Calculated properties

According to r2SCAN+rVV10, a surface Si atom (bonded to 4 Ni and Si, and to Pt of the adsorbate; 0.3 Å above the adsorbate-free surface's top heavy atom) beside reacted Pt(MeCp)Me3 (split into C8H13Pt (on Si) and CH3 (on Si)) on pristine (010) facet of Pnma NiSi (smallest lattice constant b) (adsorbed at an areal density of 0.89/nm²) (remark: the thin slab distorts; the surface is metastable, as it has a lower form; other products may be lower) has a shortest Si–Ni bond length of 2.32 Å, a longest Si–Ni bond of 2.55 Å, a d(Si–Si) of 2.56 Å and a length of the Si-Pt bond to the adsorbed species of 2.37 Å.